Computed values

Formula & Space group & System & Theory & Remark & E_f [eV] \\
\hline
Al3Ru4B2 & P4/mmm & neutral vacant Al site (next to 2 Al, 4 B and 8 Ru), 36-atom supercell, referenced to the pure elements & BEEF-vdW & doubtful: it includes the strain energy of another functional's geometry & 2.24 \\
Ta2LiNaS4 & P-3m1 & neutral Ta antisite on the Na site, 72-atom supercell, referenced to the pure elements & r2SCAN meta-GGA & - & 4.64 \\
SnPb7S4Se4 & P2/m & neutral Se antisite on the S site (site 2 of 3), 32-atom supercell, referenced to the pure elements & r2SCAN meta-GGA & - & -0.05 \\
Cd3Zn3S4Te2 & Cm & neutral Te vacancy (next to 1 Cd and 3 Zn), 36-atom cell, from the pure elements & HSE06 hybrid DFT & - & 2.25 \\
CrAu3 & I4/mmm & neutral Cr interstitial, 32-atom cell, Cr-rich & r2SCAN meta-GGA & doubtful & 3.58 \\
pyrite-type ruthenium diselenide & - & neutral vacant Se site, supercell of 24 atoms, under selenium-rich conditions & LAK & doubtful: it includes the strain energy of another functional's geometry & 2.79 \\
HfTiC2 & P4/nmm & neutral Hf vacancy, 32-atom cell, from the pure elements & WC & doubtful: it includes the strain energy of another functional's geometry & 9.45 \\
Ga8Te3SeS4 & P1 & neutral Te interstitial, 32-atom supercell, referenced to the pure elements & GAM & doubtful: it includes the strain energy of another functional's geometry & 2.89 \\
InYNa2I6 & R3 & neutral In antisite on the Na site (site 1 of 2), 30-atom supercell, referenced to the pure elements & r2SCAN meta-GGA & - & 2.06 \\
Zn3Mg5O8 & P2/m & neutral vacant Mg site (site 2 of 3), 32-atom supercell, referenced to the pure elements & WC & doubtful: it includes the strain energy of another functional's geometry & 8.17 \\
RuCo2CuAl4 & R-3m & neutral Cu vacancy, 32-atom cell, from the pure elements & r2SCAN meta-GGA & - & 0.42 \\
Pd4Ca2Ge3Si & P-4m2 & neutral vacant Pd site (site 3 of 3), 30-atom supercell, referenced to the pure elements & BEEF-vdW & doubtful: it includes the strain energy of another functional's geometry & 0.79 \\
SnGeSiO6 & P312 & neutral O interstitial, 27-atom supercell, referenced to the pure elements & DFT-LDA & doubtful: it includes the strain energy of another functional's geometry & 3.14 \\
Y8P3S4 & C2/m & neutral vacant S site (site 3 of 3), 30-atom supercell, referenced to the pure elements & vdW-DF-cx & doubtful: it includes the strain energy of another functional's geometry & 5.17 \\
Al7CuPt4 & R3m & neutral O interstitial, 48-atom supercell, referenced to the pure elements & HSE06 hybrid DFT & doubtful: it includes the strain energy of another functional's geometry & -1.39 \\
Zr3SSe4Te & P3m1 & neutral Se antisite on the Te site, 36-atom supercell, referenced to the pure elements & r2SCAN meta-GGA & doubtful: it includes the strain energy of another functional's geometry & -0.81 \\